crystal & symmetry & functional & result \\
\hline
Ac$_2$CsF$_7$ & Cmmm, #65 & r2SCAN meta-GGA & Ac–F nearest-neighbor distance 2.42 Å; Cs–F nearest-neighbor distance 3.35 Å \\
AlZn$_2$MgBa & I$\bar{4}$m2, #119 & r2SCAN meta-GGA & closest Zn–Zn contact distance 2.69 Å; Mg–Zn nearest-neighbor distance 2.74 Å; Zn–Al nearest-neighbor distance 2.74 Å; Ba–Zn nearest-neighbor distance 3.50 Å \\